Computed values

crystal; symmetry; theory; volume [Å³/atom]
Ni4SbAs3; Cmcm; GGA-PBEsol; 14.6
Sn5Zn3Ir2; C2/c; r²SCAN; 21.0